DFT results

tetragonal Sr2IrPt3In4 (P-4m2) (at a pressure of 3 GPa) was studied in DFT-HSE06, where its theoretical energy band gap equals 0.00 eV. Within DFT-r2SCAN, monoclinic GaAl2P3 (Cc) (uniaxial [100] strain of -1%) is found to have a theoretical energy band gap of 1.81 eV.